Simulation summary

| formula | symmetry | method | result |
|---|---|---|---|
| monoclinic ordered Ba1.5Ca0.5PCl | Cm | r2SCAN+rVV10 | field gradient Vzz (Ca) 2.74 ×10²¹ V/m²; field gradient's asymmetry (Ca) 0.11; quadrupole coupling size (Ca) 2.70 MHz; highest NQR line (Ca) 0.579 MHz |
| trigonal Tl3MnV2F9 | P-3m1 | r2SCAN+U | field gradient Vzz (Mn) -0.079 ×10²¹ V/m²; field gradient's asymmetry (Mn) 0.00; quadrupole coupling size (Mn) 0.629 MHz; highest NQR line (Mn) 0.189 MHz; field gradient Vzz (V) 0.016 ×10²¹ V/m²; field gradient's asymmetry (V) 0.00 |
| orthorhombic CaYRu2In4 | Amm2 | r²SCAN | field gradient Vzz (Ca) -3.32 ×10²¹ V/m²; field gradient's asymmetry (Ca) 0.84; quadrupole coupling size (Ca) 3.28 MHz; highest NQR line (Ca) 0.650 MHz; field gradient Vzz (Y) 8.07 ×10²¹ V/m²; field gradient's asymmetry (Y) 0.86 |
| tetragonal YCoCuSi2 | I-4m2 | r²SCAN | field gradient Vzz (Y) 0.36 ×10²¹ V/m²; field gradient's asymmetry (Y) 0.00; field gradient Vzz (Co) -3.84 ×10²¹ V/m²; field gradient's asymmetry (Co) 0.00; quadrupole coupling size (Co) 39.0 MHz; highest NQR line (Co) 8.36 MHz |
| tetragonal Pt2CuSn | P4/mmm | r²SCAN | field gradient Vzz (Cu) -4.83 ×10²¹ V/m²; field gradient's asymmetry (Cu) 0.00; quadrupole coupling size (Cu) 25.7 MHz; highest NQR line (Cu) 12.8 MHz; field gradient Vzz (Sn) -5.43 ×10²¹ V/m²; field gradient's asymmetry (Sn) 0.00 |
| tetragonal C2HK5N4 | P4/ncc | r2SCAN+rVV10 | field gradient Vzz (H) 0.018 ×10²¹ V/m²; field gradient's asymmetry (H) 0.00; quadrupole coupling size (H) 0.0012 MHz; highest NQR line (H) 0.0009 MHz |
| orthorhombic YZr | Cmcm | r²SCAN | field gradient Vzz (Y) 1.49 ×10²¹ V/m²; field gradient's asymmetry (Y) 0.71; field gradient Vzz (Zr) -4.84 ×10²¹ V/m²; field gradient's asymmetry (Zr) 0.25; quadrupole coupling size (Zr) 20.6 MHz; highest NQR line (Zr) 6.10 MHz |
| HfNi2Cu | Pmmn | r²SCAN | field gradient Vzz (Hf) 5.71 ×10²¹ V/m²; field gradient's asymmetry (Hf) 0.14; quadrupole coupling size (Hf) 465 MHz; highest NQR line (Hf) 99.5 MHz; field gradient Vzz (Ni) -0.81 ×10²¹ V/m²; field gradient's asymmetry (Ni) 0.73 |